Task: estimate the mBEEF result for CuAu-type NiPt.
Answer: net magnetic moment 0.63 μB/atom
In experiments on NiPt (disordered, Fm-3m), the saturation moment per atom is 0.25 μB (disordered, vibrating sample magnetometer).

Q: What does OFR2 give for Ti2GaZn3 in #166?
A: The net magnetic moment is 0.36 μB/atom.

Q: What does GGA-PBEsol give for dysprosium vanadate in #141?
A: The net magnetic moment is 0.83 μB/atom.

Task: estimate the GGA-PBEsol result for MnFe in #221.
Answer: net magnetic moment 1.52 μB/atom